With ωB97X-D3(BJ), we obtain for the reactant complex (RC) of the protolysis Mo(CH3O)2Cl3(g) + CH3OH(g) → Mo(CH3O)3Cl2(g) + HCl(g) (multiplicity: doublet) a r(H–Cl) for the bond made in the reaction of 2.39 Å and a Mayer bond order of the H–Cl bond formed in the reaction of 0.06.
With ωB97X-D3(BJ), we obtain for the reactant complex (RC) of the protolysis Sn(NH2)3Cl(g) + NH3(g) → Sn(NH2)4(g) + HCl(g) (singlet state) a r(H–Cl) for the bond made in the reaction of 2.86 Å and a Mayer bond order of the H–Cl bond formed in the reaction of 0.00.
With ωB97X-D3(BJ), we obtain for NiCl2 + SiHCl3 → Ni(SiCl3)Cl + HCl (silylation, gas phase) a r(H–Cl) for the bond formed in the second product of 1.28 Å and a Mayer bond order of the second product's new hydrogen–chlorine bond of 0.99.